* CdBeS2 [Pna2_1], native Be interstitial, optimal growth conditions for forming the defect: r2SCAN with HSE06 band edges formation energy with Fermi level in mid gap 2.43 eV
* GaV2O6(010) surface [Cm], outermost layer GaV2O6, subsurface GaV2O6: r2SCAN+U tensile surface stress averaged over directions 1.8 N/m